Computed values

formula & symmetry & system & theory & remark & result \\
\hline
HfZrLiZn & P4mm & - & WC & - & mean density of states in a window of roughly ±0.2 eV centred on E$_{F}$ 0.978 states/eV per atom; ⟨v$_{F}$⟩ 2.383 10⁵ m/s \\
Co-Pd-Pt compound Co$_{4}$PdPt$_{3}$ & I4/mmm, #139 & - & HSE06 & doubtful: it relaxed to a cell whose proportions differ from the given one's by over 8% & mean density of states in a window of roughly ±0.2 eV centred on E$_{F}$ 0.271 states/eV per atom; spin polarization near E$_{F}$ -30.86 %; maximum local spin moment 2.487 Bohr magnetons \\
TaCo2P2 & P-3m1 & - & LDA & - & mean density of states in a window of roughly ±0.2 eV centred on E$_{F}$ 0.540 states/eV per atom \\
vanadium palladium selenide VPd$_{3}$Se$_{4}$ & P-43m, #215 & using the VNi$_{3}$Se$_{4}$ cell parameters & HSE06 & - & mean density of states in a window of roughly ±0.2 eV centred on E$_{F}$ 0.892 states/eV per atom \\
indium selenide InSe & F-43m, #216 & - & r2SCAN+D3(BJ) & - & mean density of states in a window of roughly ±0.2 eV centred on E$_{F}$ 0.600 states/eV per atom; ⟨v$_{F}$⟩ 4.761 10⁵ m/s; energy relative to the R3m phase 348.8 meV/atom \\
tungsten ruthenium silicide WRu$_{3}$Si$_{4}$ & R3, #146 & applied [11-20]–[1-100] shear of +0.75% & HSE06 & - & mean density of states in a window of roughly ±0.2 eV centred on E$_{F}$ 0.324 states/eV per atom; energy difference ΔE with respect to the unstrained lattice 0.320 meV/atom; shear stress σ$_{s}$ 1.027 GPa \\
HgY & Pm-3m & - & PBEsol & - & mean density of states in a window of roughly ±0.2 eV centred on E$_{F}$ 1.173 states/eV per atom; ⟨v$_{F}$⟩ 3.191 10⁵ m/s; G$_{VRH}$ 28.45 GPa; isotropic Young's modulus in the Voigt–Reuss–Hill (VRH) scheme 75.68 GPa; C$_{11}$ 97.24 GPa; C$_{12}$ 62.61 GPa \\
Hf-Ag compound HfAg$_{5}$ & P4/mmm, #123 & +1% (001) biaxial strain & mBEEF & - & mean density of states in a window of roughly ±0.2 eV centred on E$_{F}$ 0.533 states/eV per atom; mean biaxial stress (tension positive) 0.868 GPa \\